Calculated properties

ruthenium in P63/mmc, No. 194, substitutional Ag on the Ru site at the maximum of the generalized stacking fault energy (GSFE) curve for 1/3[1-100] slip on the (0001) plane / PBEsol on r²SCAN geometries (remark: not checked against measurements; the reference site may not be converged) / E_seg at the site nearest the fault plane, negative for binding -0.705 eV